Within PBEsol, NaMgPd2 (P4/mmm, tetragonal) is found to have a phonon-limited resistivity at 300 K along the best direction of 2.59 μΩ cm, a ratio of the highest to the lowest resistivity by direction of 1.49, a phonon-limited resistivity at 77 K by Ziman's formula of 0.57 μΩ cm, a rise of the phonon-limited resistivity with temperature at 300 K of 0.35 % per K, a Drude lifetime of the electrons at 300 K of 43.8 fs and a plasma energy in PBEsol of 6.20 eV. Be4PbAs3 (P4/mmm, tetragonal) was studied in PBEsol, where its phonon-limited resistivity at 300 K along the best direction equals 54.80 μΩ cm, its ratio of the highest to the lowest resistivity by direction equals 2.28, its phonon-limited resistivity at 77 K by Ziman's formula equals 15.30 μΩ cm, its rise of the phonon-limited resistivity with temperature at 300 K equals 0.35 % per K, its Drude lifetime of the electrons at 300 K equals 5.3 fs and its plasma energy in PBEsol equals 3.69 eV. Within PBEsol, BaCu (P63/mmc, hexagonal) is found to have a phonon-limited resistivity at 300 K along the best direction of 23.62 μΩ cm, a ratio of the highest to the lowest resistivity by direction of 1.34 and a resistivity at 300 K of a square wire 8 nm wide of 47.4 μΩ cm. Within PBEsol, Y2AsS (R-3m) is found to have a phonon-limited resistivity at 300 K along the best direction of 15.73 μΩ cm, a ratio of the highest to the lowest resistivity by direction of 1.17, a phonon-limited resistivity at 77 K by Ziman's formula of 2.41 μΩ cm, a rise of the phonon-limited resistivity with temperature at 300 K of 0.37 % per K, a Drude lifetime of the electrons at 300 K of 11.3 fs and a plasma energy in PBEsol of 5.00 eV. CaNi2P2 (I4/mmm, tetragonal) was studied in PBEsol, where its phonon-limited resistivity at 300 K along the best direction equals 8.31 μΩ cm, its ratio of the highest to the lowest resistivity by direction equals 2.00, its phonon-limited resistivity at 77 K by Ziman's formula equals 1.50 μΩ cm, its rise of the phonon-limited resistivity with temperature at 300 K equals 0.39 % per K, its Drude lifetime of the electrons at 300 K equals 17.8 fs and its plasma energy in PBEsol equals 4.70 eV. Hf2SiAsTe2 (P-4m2, tetragonal) was studied in PBEsol, where its phonon-limited resistivity at 300 K along the best direction equals 11.18 μΩ cm, its ratio of the highest to the lowest resistivity by direction equals 10.11, its phonon-limited resistivity at 77 K by Ziman's formula equals 2.25 μΩ cm, its rise of the phonon-limited resistivity with temperature at 300 K equals 0.378 % per K, its Drude lifetime of the electrons at 300 K equals 20.9 fs and its plasma energy in PBEsol equals 3.82 eV. Th2CuSi3 (P-6m2, hexagonal) was studied in PBEsol, where its phonon-limited resistivity at 300 K along the best direction equals 11.11 μΩ cm, its ratio of the highest to the lowest resistivity by direction equals 3.62, its phonon-limited resistivity at 77 K by Ziman's formula equals 1.91 μΩ cm, its rise of the phonon-limited resistivity with temperature at 300 K equals 0.39 % per K, its Drude lifetime of the electrons at 300 K equals 18.6 fs and its plasma energy in PBEsol equals 4.24 eV. Co2Rh2CuB2 (Cmmm, orthorhombic) was studied in PBEsol, where its phonon-limited resistivity at 300 K along the best direction equals 18.26 μΩ cm, its ratio of the highest to the lowest resistivity by direction equals 2.06, its phonon-limited resistivity at 77 K by Ziman's formula equals 3.40 μΩ cm, its rise of the phonon-limited resistivity with temperature at 300 K equals 0.376 % per K, its Drude lifetime of the electrons at 300 K equals 12.8 fs and its plasma energy in PBEsol equals 4.03 eV.